Crystal  Space group  Case  Method  Vacuum work function [eV]
(0 0 1) Ti4Tc4Si7 surface  I4/mmm, no. 139  -  r²SCAN  3.9
Zr2GeSiTe2  P-4m2  (001) surface  r²SCAN  4.8
Ti2Ir3Al  C2/m  (11-2) surface  r²SCAN  4.6
(0 0 1) Ti10ON10 surface  P4/mmm, no. 123  -  r²SCAN  5.6
(1 1 0) CsPt4Si4 surface  I4/m, no. 87  -  r²SCAN  2.2
(0001) Th2CBi2 surface  R-3m, no. 166  -  r2SCAN+rVV10  4.9
(0 0 1) SrRuSi surface  P4/nmm, no. 129  -  r²SCAN  2.6
MgZr2N3  I4/mmm  (001) surface  r²SCAN  2.3
(2 0 -1) La2Ta2C3 surface  C2/m, no. 12  -  r²SCAN  2.2
(1 0 0) FeSn3 surface  Cmce, no. 64  -  r²SCAN  4.3
CoNi7Si8  P-1  (001) surface, no spin  r²SCAN  4.8
B2 RuAl  Pm-3m  (110) surface  GGA-PBEsol  4.8
(2 1 1) V2Re surface  I4/mmm, no. 139  -  r²SCAN  4.0
FeV3N4  P63/mmc  (10-12) surface  r²SCAN  4.2
(1 3 1) VNiB3 surface  Cmcm, no. 63  ISPIN = 1  GGA-PBEsol  4.9
(11-20) BaPtAu4 surface  P-6m2, no. 187  -  r²SCAN  4.1
(0001) SrCu2Al surface  R-3m, no. 166  -  r²SCAN  2.4
(0001) Hf4ZnPb2C2 surface  R3m, no. 160  -  r²SCAN  4.8
V5Mn4Fe2  I4/mmm  (107) surface  r²SCAN  4.1
(1 0 1) Hf5O2N5 surface  C2/m, no. 12  -  r²SCAN  3.6
La2Sn  I4/mmm  (103) surface  r2SCAN+rVV10  3.2
(0 0 1) BaSc3InO2 surface  P4/nmm, no. 129  -  r²SCAN  2.1
(0 1 1) MoTc2B surface  Cmcm, no. 63  -  r²SCAN  4.7
Nb3Ag  C2/m  (001) surface  r²SCAN  4.3